gaseous InMe3(py)⁻, doublet, anion of: trimethyl(pyridine)indium by ωB97X-D3(BJ) → Hirshfeld charge on the In atom 0.51 e, Hirshfeld charge on each methyl ligand -0.32 e, Hirshfeld charge on the pyridine ligand -0.57 e, Hirshfeld spin population on the In atom 0.01, Hirshfeld spin population on each methyl ligand 0, Hirshfeld spin population on the pyridine ligand 0.98
NiAl(110) with 1.1 F per nm² on its terrace, etch step *NiF + *F → NiF2(g) (the Ni is an adatom, and takes F from the terrace), 0.92 nm² cell by r2SCAN+rVV10 (remark: the saddle may be that of another motion) → zero-point correction to the activation barrier -0.01 eV